Simulation summary

Task: estimate the r²SCAN-D4//ωB97X-D3(BJ) result for gaseous Co(OC6H5)Cp (remark: a ground state's spin is unsure).
Answer: energy of the doublet relative to the quartet -10.2 kJ/mol